DFT results

r²SCAN+D3(BJ) run on MgSnO2 (#99) finished: directionally averaged hole effective mass (harmonic mean) = 1.615 m₀
PBE run on BaCaF4 (P4/mmm), +1% biaxial strain in the (001) plane (remark: doubtful) finished: directionally averaged hole effective mass (harmonic mean) = 2.762 m₀
PBE run on AlScLa2O6 (#123), at a pressure of 6 GPa (remark: doubtful) finished: directionally averaged hole effective mass (harmonic mean) = 1.173 m₀
r²SCAN+D3(BJ) run on Cd2TeSe (Cm), +1.5% uniaxial strain along [010] finished: directionally averaged hole effective mass (harmonic mean) = 0.245 m₀
r2SCAN run on AlGaSc2O6 (#146) (remark: doubtful) finished: directionally averaged hole effective mass (harmonic mean) = 1.986 m₀
revPBE+D3(BJ) run on SnSi3O8 (#5) finished: directionally averaged hole effective mass (harmonic mean) = 3.552 m₀
PW91 run on Sc5Al2N7 (#119) finished: directionally averaged hole effective mass (harmonic mean) = 5.774 m₀
GFN1-xTB (tight binding) run on HfSi3C4 (#156), at a pressure of 3 GPa (remark: doubtful) finished: directionally averaged hole effective mass (harmonic mean) = 2.436 m₀